Computed values

amorphous SiO2 with 4.1 OH per nm², reaction [C2H3O2]* + Hf(MeCp)2Me2 → Me* + [C2H3O2]Hf(MeCp)2Me (Hf(MeCp)2Me2 = dimethylbis(methylcyclopentadienyl)hafnium) at a full inhibitor layer of acetic acid (bound by AcOH + OH* → C2H3O2* + H2O; 3.4 per nm²), 1.45 nm² cell by optB88-vdW//r²SCAN+rVV10 (remark: not checked against measurements; one patch of a glass that a learned potential made; the slab has a lower form) => reaction energy (from the separated reactants to the adsorbed products) -1.78 eV
amorphous InGaZnO4, O atom (bonded to 3 In; 3.21 Å from the defect) at an O vacancy (charge 0; the missing O was bonded to 2 In and 1 Ga; nearest metals In at 1.4 Å, Ga at 1.7 Å, In at 2.2 Å, Ga at 3.7 Å and Ga at 3.7 Å) by r2SCAN (remark: not checked against measurements; a learned potential made the glass; with the core hole its sign may differ) => initial-state O 1s binding-energy shift (relative to its element's mean in the defect-free film) -0.64 eV, initial-state O 1s binding-energy shift (relative to the same atom without the defect) -0.12 eV
Si(100) (2×1) reconstructed surface with every dimer atom capped by one H, reaction GeCl4 → GeCl3* + Cl* (opening one of the surface's Si-Si bonds), 1.18 nm² of surface per supercell by optB88-vdW//r²SCAN+rVV10 (remark: r2SCAN+rVV10 missed its lab check on barriers; from a constrained structure, not a true saddle) => activation barrier (from the adsorbed state) 1.43 eV, transition-state energy (relative to the separated reactants) 0.98 eV
clean W(110), Si atom (in C6H15NSi; bonded to 2 H and N, and to 3 W of the surface) of reacted SiH3(NiPr2) (split into C6H16NSi (on W) and H (on W)), adsorbate coverage of 0.88 per nm² by r²SCAN ΔSCF on r²SCAN+rVV10 geometries (remark: not checked against measurements; other products may be lower) => core-level Si 2p3/2 binding-energy shift (relative to Si bonded to 3 H and N in gaseous SiH3(NiPr2), after adding the adsorbate-free surface's work function) -1.11 eV, initial-state part of the Si 2p3/2 shift (relative to Si bonded to 3 H and N in gaseous SiH3(NiPr2), after adding the adsorbate-free surface's work function) 1.84 eV, final-state (screening) part of the Si 2p3/2 shift (relative to Si bonded to 3 H and N in gaseous SiH3(NiPr2), after adding the adsorbate-free surface's work function) -2.95 eV